Q: What does r2SCAN give for the point defect P_O (next to 2 Ca and 4 Sr) in Sr3CaO4 (Pm-3m) (1-in-16 replacement)?
A: The net spin magnetic moment per cell is 1 μ_B.

Q: What does r2SCAN give for a neutral P interstitial in Al3PAs2 (I-4m2) (30-atom cell)?
A: The net spin magnetic moment per cell is 1 μ_B, the largest single-site spin moment (m_max) is 0.199 μ_B and the median energy of optical transitions is 4.670 eV.

Task: estimate the r2SCAN result for the point defect Hg_In (site 2 of 3) in In3Ga4AlN8 (R3m) (1-in-9 replacement) (remark: doubtful).
Answer: net spin magnetic moment per cell 0.120 μ_B and largest single-site spin moment (m_max) 0.038 μ_B

Q: What does rVV10 give for the point defect Na_Se (site 2 of 2) in ε-InSe (P-6m2) (1-in-16 replacement) (remark: doubtful)?
A: The net spin magnetic moment per cell is 0.329 μ_B and the largest single-site spin moment (m_max) is 0.023 μ_B.

Q: What does PBEsol give for Ga substituting for Ni in wolframite-type NiMoO4 (P2/c) (1 in 4) (remark: not the ground state)?
A: The net spin magnetic moment per cell is 5 μ_B and the largest single-site spin moment (m_max) is 1.349 μ_B.

Q: What does vdW-DF2 give for the neutral point defect V_In (site 2 of 4) in In4Al2P5As (Cm) (calculated in a cell of 48 atoms) (remark: doubtful: the moment doesn't fit the electron count, so bands are partly filled on this k-mesh)?
A: The net spin magnetic moment per cell is 2.859 μ_B and the largest single-site spin moment (m_max) is 0.289 μ_B.

Task: estimate the r2SCAN result for the point defect Cr_Cd in B1 CdSe (1-in-27 replacement) (remark: doubtful: the moment doesn't fit the electron count, so bands are partly filled on this k-mesh).
Answer: net spin magnetic moment per cell 3.028 μ_B and largest single-site spin moment (m_max) 3.179 μ_B

Q: What does PBE0 give for the point defect Br_S in zinc blende BeS (F-43m) (3.7% Br substitution) (remark: doubtful)?
A: The net spin magnetic moment per cell is 0.000 μ_B and the largest single-site spin moment (m_max) is 0.000 μ_B.